First-principles data

[HISS] (010)-oriented Rb3LuF6 surface (C2/m), film thickness 13.1 Å: calculated direct band gap = 8.215 eV
[DFT-r2SCAN] (010)-oriented UFeSi surface (Pnma), film thickness 5.8 Å: mean density of states in a window of roughly ±0.2 eV centred on EF = 1.568 states/eV per atom